olivine-type NiPO4 (evaluated at temperature T = 600 K) was studied in r²SCAN+U, where its median phonon MFP for thermal transport equals 14 nm, its median heat-carrier speed equals 3.5 km s⁻¹ and its median lifetime of the phonons responsible for heat conduction equals 3.8 ps. Within r²SCAN+rVV10, beta-InSe is found to have a dω_max/dP of 4.8 cm-1/GPa, a −∂ln ν/∂ln V for the topmost phonon mode of 0.54, a minimum mode Grüneisen parameter γ$_{min}$ (ω ≥ 50 cm-1) of 0.37 and an incompressibility of 26 GPa. Experimentally, InSe (phase not stated) has a bulk modulus of 24 GPa. Within r²SCAN + SOC, holes in AgIO4 (space group I41/a) (remark: The undoped crystal's own electrons and holes change the coefficient by 10 μV/K or more up to 10¹⁸ per cm³ at 300 K, up to 10²⁰ at 600 K and up to 10²¹ at 900 K, and the second set's often at heavier doping and lower temperature too. Those values, of which some even have their sign reversed, hang on the gap, and on giving electrons and holes the same relaxation time. r2SCAN usually makes a gap too narrow. HSE06 gives these bands a gap of 1.62 eV; The holes are so heavy that they may hop rather than move in bands, which the calculation assumes) is found to have a maximum power factor per unit relaxation time (PF/τ) at 300 K of 12 ×10¹⁰ W/(m K² s), a maximum power factor per unit relaxation time (PF/τ) at 600 K of 12 ×10¹⁰ W/(m K² s) and a maximum power factor per unit relaxation time (PF/τ) at 900 K of 9.7 ×10¹⁰ W/(m K² s). Within r²SCAN + SOC, electrons in Sn2P2S6 (space group R-3) is found to have a maximum power factor per unit relaxation time (PF/τ) at 300 K of 20 ×10¹⁰ W/(m K² s), a maximum power factor per unit relaxation time (PF/τ) at 600 K of 41 ×10¹⁰ W/(m K² s) and a maximum power factor per unit relaxation time (PF/τ) at 900 K of 55 ×10¹⁰ W/(m K² s). Within HSE06 + SOC, holes in ZrPtSi (space group Pnma) is found to have a maximum power factor per unit relaxation time (PF/τ) at 300 K of 11 ×10¹⁰ W/(m K² s), a maximum power factor per unit relaxation time (PF/τ) at 600 K of 16 ×10¹⁰ W/(m K² s) and a maximum power factor per unit relaxation time (PF/τ) at 900 K of 14 ×10¹⁰ W/(m K² s). Within PBEsol + SOC, MgPdPt$_{4}$Sb (space group P4/mmm, tetragonal) is found to have a T$_{c}$ (μ* = 0.10) of 0.00 K and a T$_{c}$ (μ* = 0.16) of 0.00 K. Within r2SCAN, SrGeTeO$_{6}$ (space group P312, trigonal) (temp. 600 K) is found to have a cutoff frequency for 50% of the phonon heat transport of 79 1/cm and a cutoff frequency for 90% of the phonon heat transport of 295 1/cm. YIn(PO$_{4}$)$_{2}$ (space group I$\bar{4}$m2, tetragonal) was studied in HSE06, where its optical permittivity ε$_{opt}$ equals 3.10, its refr. index equals 1.76, its n$_{max}$ − n$_{min}$ equals 0.089, its electronic zero-frequency reflectivity R(0) equals 0.076 and its high-frequency polarizability α$_{∞}$ equals 13.6 Å³ per formula unit. Within r²SCAN + SOC, weberite-type Na$_{2}$Te$_{2}$O$_{7}$ (remark: The holes are so heavy that they may hop rather than move in bands, which the calculation assumes) is found to have an undoped electrical conductivity over relaxation time at 900 K of 0.00068 ×10¹⁸ per Ω m s. BaMg$_{4}$Ge$_{3}$ (space group P4/mmm, tetragonal) was studied in r2SCAN, where its u$_{rms}$,∥c(Ba, 298 K) equals 0.103 Å, its u$_{rms}$ of Ba perpendicular to c at 298 K equals 0.093 Å, its u$_{rms}$,∥c(Mg, 298 K) equals 0.098 Å, its u$_{rms}$ of Mg perpendicular to c at 298 K equals 0.101 Å, its u$_{rms}$,∥c(Ge, 298 K) equals 0.085 Å and its u$_{rms}$ of Ge perpendicular to c at 298 K equals 0.090 Å. Within r2SCAN, Na$_{4}$SnO$_{4}$ (space group P$\bar{1}$, triclinic) is found to have a highest polar LO phonon frequency of 703 1/cm. Within r²SCAN+rVV10 and r²SCAN, SrZnSb (space group C2/m, monoclinic) is found to have a ⟨ħω_LO⟩ of 19 meV.